Computed values

At the r2SCAN meta-GGA level, trigonal SnGe₁₂Si₃ in No. 156 (-1.5% biaxial strain in the (0001) plane) shows an elastic strain energy of 5.642 meV/atom and a direction-averaged in-plane stress σip (positive for tension) of -2.671 GPa.